DFT results

Na3LaO3 (Pm-3m) was studied in r2SCAN's harmonic phonons, and in part a learned potential's expansion of a structure that it relaxed and DFT didn't, where its zero-point shift of the gap, with r2SCAN's phonons equals -377 meV, its shift of the gap at 300 K from the static crystal's, with r2SCAN's phonons equals -403 meV and its change of the gap with temperature near 300 K, with r2SCAN's phonons equals -0.226 meV/K.

Within r2SCANh, GaAlP2 (P3m1) is found to have a volume of 20.4 Å³/atom.

Within DFT-r2SCAN, trigonal Eu₂AlH₆Cl (P-3m1) is found to have a computed band gap of 0.49 eV.

Within r2SCAN+D4, triclinic C₂NS₂Cl₃ (P-1) is found to have a density of 2.08 g/cm³ and an energy above competing phases of 185 meV/atom.

Within r2SCAN+rVV10, LiSrN (P42/mmc) is found to have a computed least direct gap of 1.20 eV.

Within DFT-r2SCAN, orthorhombic PbSn₃O₈ (Pmn2₁) is found to have an electronic permittivity by r2SCAN of 4.73.

Within r2SCAN+D4, orthorhombic V₂Pt₃ (Pmm2) is found to have a formation energy of -0.61 eV/atom.

hexagonal CrRh (P6₃/mmc) (u: 2.5, j: 0.7, kelvin: 600) was studied in PBEsol+DMFT at 600 K with U = 2.5 eV and J = 0.7 eV, where its magnetic ions' share of the states at the poorer edge of the gap by DMFT, taken as 0 if there is no gap or a wide band sets it equals 0.0 %.

monoclinic Ra₂BiTe (C2/m) was studied in r2SCAN+rVV10, where its computed band gap equals 0.22 eV.

rhombohedral KLuTi₂O₆ (R-3) was studied in r2SCAN+U, where its density equals 5.16 g/cm³ and its energy above competing phases equals 43 meV/atom.

Within r2SCAN+rVV10, Zr3Te4S (R-3m) is found to have a formation energy of -1.24 eV/atom.

BaCoSiO4 (P63) was studied in r2SCAN+U (remark: the magnetic order is undecided), where its net magnetic moment equals 0.00 μB/atom.